Simulation summary

interstitial hydrogen in amorphous gallium zinc oxide (Ga:Zn = 2:1), simulation cell of 168 atoms, sample ID 3, Fermi level at the conduction band bottom, energies vs. ½H2 by DFT-r2SCAN (remark: a learned potential made the glass; not checked against measurements; includes a lasting rearrangement of the glass) => ΔE_f of OH adjacent to two trapped electrons at its lowest-energy site (q = -1) 0.15 eV
interstitial hydrogen in amorphous indium gallium oxide (In:Ga = 3:1), simulation cell of 180 atoms, sample ID 5, Fermi level at the conduction band bottom, energies vs. ½H2 by DFT-HSE06 (remark: a learned potential made the glass; not checked against measurements) => E_form (q = +1, most stable site) -1.45 eV, most-stable-site formation energy (charge -1, only hydridic H counted at -1) 1.07 eV, ΔE_f of OH adjacent to two trapped electrons at its lowest-energy site (q = -1) 0.20 eV
interstitial H in amorphous In-Ga-Zn oxide (In:Ga:Zn = 1:2:1), 171-atom sample no. 4, Fermi level at the conduction band minimum, against ½H2 by DFT-r2SCAN (remark: a learned potential made the glass; not checked against measurements) => E_form (q = +1, most stable site) -1.36 eV, most-stable-site formation energy (charge -1, only hydridic H counted at -1) 0.93 eV
oxygen vacancy in amorphous mixed In–Zn oxide, metal ratio In:Zn = 1:5, simulation cell of 150 atoms, sample ID 6, Fermi level at the conduction band bottom, energies vs. ½O2 by HSE06 (relaxed in HSE06) (remark: a learned potential made the glass; not checked against measurements; corrected for the glass's own relaxation) => E_form (q = +2, most stable site) 1.96 eV, E_form (q = 0, most stable site) 2.44 eV